- Au2O3Si (1 1 0) [P41, no. 76]: r²SCAN (remark: may be polar) surface energy σ 0.52 J/m2
- La2Ti3O9 (lanthanum titanium oxide) [I23, no. 197], (1 1 1) face: r²SCAN surface energy σ 0.91 J/m2
- AlW2O6 (aluminum tungsten oxide) [P42/mnm, no. 136], (2 1 1) face: r²SCAN surface energy σ 1.78 J/m2
- KSnP (potassium tin phosphide) [P63mc, no. 186], (10-13) face: r²SCAN (remark: may be polar) surface energy σ 0.53 J/m2
- NiRh3Pt2 [P4/mmm], (100) surface: r²SCAN surface energy σ 2.42 J/m2
- Mo9O23F8 [Cm], (111) surface: r²SCAN+U+rVV10 surface energy σ 0.46 J/m2
- Ag2ClS2Sc (01-12) [P-3m1, no. 164]: r²SCAN (remark: perhaps lowered by a distortion) surface energy σ 0.28 J/m2
- intermetallic HfGa2Al (1 0 1) [I-4m2, no. 119]: r²SCAN surface energy σ 1.52 J/m2
- In3Al7Sb10 (indium aluminum antimonide) [Cm, no. 8], (1 1 0) face: r²SCAN+rVV10 surface energy σ 0.62 J/m2
- intermetallic In2SnBi (0 0 1) [P4mm, no. 99]: r²SCAN+rVV10 surface energy σ 0.43 J/m2
- intermetallic Sc8Ag4Ga3Sn (1 0 0) [P4/mmm, no. 123]: r²SCAN surface energy σ 1.50 J/m2
- As9Cs5Cu15O40Rb10Sb (0 1 0) [Cm, no. 8]: r²SCAN surface energy σ 0.44 J/m2
- SrCd2As6O18 [R-3m], (10-14) surface: r²SCAN+rVV10 surface energy σ 1.09 J/m2
- double perovskite CoNbO6Sr2 (3 1 1) [Fm-3m, no. 225], treated as non-magnetic: r²SCAN+U surface energy σ 1.58 J/m2
- K2SbOF5 [P31], (10-11) surface: r²SCAN+rVV10 surface energy σ 0.30 J/m2
- V3Se4 (vanadium selenide) [P63/m, no. 176], (11-20) face: GGA-PBEsol surface energy σ 0.77 J/m2